{"compound": "YCuTl5", "space_group": "P4/mmm", "system": "on the lattice of YCuIn5", "method": "HSEsol", "calculated band gap [eV]": 0.0}
{"compound": "Ga5InN6", "space_group": "P3m1, No. 156", "method": "DFT-PBEsol", "remark": "doubtful", "mean high-frequency relative permittivity": 6.754, "mean long-wavelength refractive index": 2.599}
{"compound": "SrCdIn", "space_group": "C2/m, No. 12", "method": "PET-OMat-S (machine-learned potential)", "heat of formation [eV atom⁻¹]": -0.4}
{"compound": "Zn5S4Se", "space_group": "I-4, No. 82", "method": "PET-OMAD-S (machine-learned potential)", "remark": "without LO-TO splitting", "highest optical phonon frequency at Γ [1/cm]": 330}